DFT results

We ran r2SCAN+D3(BJ) on a 2D sheet of TaSnSe4 (No. 12) (1 ML) and found that its calculated band gap is 0.00 eV. We ran LDA on Hf3Ir5 (No. 55) and found that its calculated band gap is 0.00 eV. When sodium orthoantimonate (No. 91) is calculated with HISS, the calculated band gap is 5.14 eV. We ran HSE06 on the (10-10) surface of Nb2Co3Al (P63/mmc) (8.4 Å film) and found that its calculated band gap is 0.00 eV. We ran PBEsol+DMFT on Tb2Fe2CSi2 (010) (No. 12) (film thickness 7.8 Å) (remark: 4f levels left out) and found that its calculated band gap is 0.00 eV. When a sheet of FeCuO (P4/nmm) (1 layer) is calculated with HSE06 (remark: not the ground state), the calculated band gap is 0.00 eV. When ordered Sn0.75Ge0.25O (No. 1) is calculated with revTPSS, the calculated band gap is 1.58 eV. When Ag2ZnSi2 (No. 12) is calculated with mBEEF, the calculated band gap is 0.00 eV.